Simulation summary

| Compound | Symmetry | System | Theory | Remark | Threshold displacement energy (for any lasting damage) [eV] | Threshold displacement energy (for a Frenkel pair, not necessarily of the struck atom) [eV] |
|---|---|---|---|---|---|---|
| BN | - | boron recoil atom, hexagonal BN structure, bonded to 3 N, 192-atom cell at 0 K, at r2SCAN+rVV10's lattice, kicked about 3° off [-1010], 3° from pointing at a bonded neighbour, on a line that passes 0.1 Å from the N atom 1.4 Å ahead | r²SCAN molecular dynamics | not checked against measurements | 37.4 | 37.4 |
| AlAs | F-43m, no. 216 | arsenic recoil atom, PKA coordinated by 4 Al, 144-atom supercell, 0 K, recoil direction [0.17 -1 0.01], 48° from the direction to a bonded neighbor, impact parameter 1.6 Å with the Al atom 4.4 Å ahead | r²SCAN molecular dynamics | not checked against measurements | 16.4 | 16.4 |